Calculated properties

When ordered Ba0.5Sr0.5TeO3 (No. 148) is calculated with GGA-PBEsol (remark: doubtful: two programs disagree under PBEsol), the average electron effective mass is 0.89 mₑ.
When AgCuIn2Se2S2 (No. 1) is calculated with HSE, the average electron effective mass is 0.12 mₑ.
We ran WC on ordered Mg0.5Hg0.5Te (No. 156) and found that its average electron effective mass is 0.05 mₑ.
We ran GGA-PBEsol on CaYLiS3 (No. 12) and found that its average electron effective mass is 0.39 mₑ.
When YLuInF7 (No. 38) is calculated with optB88-vdW, the average electron effective mass is 0.99 mₑ.
When Cs2InScS4 (No. 164) is calculated with HSE, the average electron effective mass is 0.73 mₑ.
When Cs3RhF6 (No. 148) is calculated with DFT-LDA (remark: doubtful), the average electron effective mass is 1.84 mₑ.
When chalcopyrite lithium indium sulfide is calculated with GGA-PBEsol, the average electron effective mass is 0.29 mₑ.